1. pyrite-type magnesium ditelluride: r2SCAN density 5.22 g/cm³, energy above competing phases -6 meV/atom, cohesive energy 2.80 eV/atom